Q: What does DD-RSH-CAM give for ordered Ga0.5Al0.5BAs2 (Amm2)?
A: The calculated widest gap near the Fermi level is 1.227 eV and the calculated gap between filled and empty levels is 1.227 eV.